A Hf atom (bonded to 4 Cl, and to 2 O of the surface) of intact adsorbed HfCl4 on Mo(110), with half a layer of O in threefold hollows (2×1) (coverage 0.89 per nm²) was studied in PBEsol ΔSCF on r2SCAN+rVV10 geometries (remark: not checked against measurements; at best metastable, as a reacted form is lower; less sure for a transition metal in a compound), where its work-function-corrected Hf 4f7/2 binding energy shift vs. Hf with 4 bonded Cl neighbours in HfCl₄ vapour (Φ of the adsorbate-free surface added) equals -2.37 eV.

P42/nmc tetragonal ZrO₂ containing 6.25% cerium on the metal sites (clamped to the polar phase's (001) plane at 0% biaxial strain, in its own lowest orientation, one quasi-random Zr30Ce2O64 cell) was studied in r2SCAN+rVV10 (remark: not checked against measurements), where its smallest pseudocubic lattice constant equals 5.088 Å, its intermediate pseudocubic lattice parameter equals 5.099 Å and its longest pseudocubic axis equals 5.289 Å.

Within RPBE + transition-state theory with r2SCAN vibrations, intermetallic Re₂Al [#139] (0.2 at.% excess Re) (remark: the same calculation in r2SCAN missed its lab check on diffusion in compounds; a lower path may exist) is found to have an Arrhenius activation energy of the basal-plane mass-transport diffusion coefficient of complete formula units (not a tracer coefficient) at 300 °C of 4.70 eV, a log10 of the mass-transport (not tracer) diffusion coefficient of whole formula units in cm²/s at 100 °C in the basal plane of -65.7, a log10 of the mass-transport (not tracer) diffusion coefficient of whole formula units in cm²/s at 300 °C in the basal plane of -43.5 and a log10 of the mass-transport (not tracer) diffusion coefficient of whole formula units in cm²/s at 400 °C in the basal plane of -37.4.

The reaction H* + H* → H2(g) (recombinative desorption) at the two atoms of one dimer (Si-H and Si-H) on otherwise clean Si(001)-2×1, calculated in a cell of four dimers (1.18 nm² cell) was studied in HSE06-D3(BJ)//r2SCAN+rVV10 (remark: r2SCAN+rVV10 missed its lab check on barriers), where its reaction barrier equals 2.44 eV and its ΔE‡_rev (adsorbed products) equals 0.49 eV.